Calculated properties

DFT-PBEsol run on cubic Mo (molybdenum) in Im3̄m, #229, substitutional P (remark: not checked against measurements) finished: formation energy relative to that of P's most stable site = 0.00 eV
RPBE run on orthorhombic Ni₂Si (dinickel silicide) in Pnma, #62, interstitial P (remark: not checked against measurements; a host atom left its site as it relaxed) finished: formation energy relative to that of P's most stable site (extreme Ni-rich limit, where a native defect costs no energy) = 4.32 eV, formation energy relative to that of P's most stable site (extreme Si-rich limit, where a native defect costs no energy) = 2.27 eV, formation energy relative to that of P's most stable site (chemical potentials midway between their two extremes) = 3.29 eV
DFT-r2SCAN run on cubic RuAl (ruthenium monoaluminide) in Pm3̄m, #221, P replacing Al (remark: not checked against measurements) finished: formation energy relative to that of P's most stable site (extreme Ru-rich limit, where a native defect costs no energy) = 0.00 eV, formation energy relative to that of P's most stable site (extreme Al-rich limit, where a native defect costs no energy) = 0.00 eV, formation energy relative to that of P's most stable site (chemical potentials midway between their two extremes) = 0.00 eV
DFT-r2SCAN run on WSi2 in I4/mmm, off-center P on W's site (remark: not checked against measurements) finished: formation energy relative to that of P's most stable site (extreme W-rich limit, where a native defect costs no energy) = 8.87 eV, formation energy relative to that of P's most stable site (extreme Si-rich limit, where a native defect costs no energy) = 0.61 eV, formation energy relative to that of P's most stable site (chemical potentials midway between their two extremes) = 4.74 eV
RPBE run on cubic Ag (metallic silver) in Fm3̄m, #225, interstitial P (remark: not checked against measurements) finished: formation energy relative to that of P's most stable site = 0.90 eV
DFT-r2SCAN run on orthorhombic TiSi (titanium monosilicide) in Pnma, #62, P substituting for Ti in an off-center position (remark: not checked against measurements) finished: formation energy relative to that of P's most stable site (extreme Ti-rich limit, where a native defect costs no energy) = 6.99 eV, formation energy relative to that of P's most stable site (extreme Si-rich limit, where a native defect costs no energy) = 0.00 eV, formation energy relative to that of P's most stable site (chemical potentials midway between their two extremes) = 3.48 eV
RPBE run on tetragonal MoSi₂ (moly disilicide) in I4/mmm, #139, P replacing Si (remark: not checked against measurements) finished: formation energy relative to that of P's most stable site (extreme Mo-rich limit, where a native defect costs no energy) = 0.00 eV, formation energy relative to that of P's most stable site (extreme Si-rich limit, where a native defect costs no energy) = 0.00 eV, formation energy relative to that of P's most stable site (chemical potentials midway between their two extremes) = 0.00 eV